We ran mBJ on ZnInPS (No. 160) and found that its electron band mass is 0.21 m_e.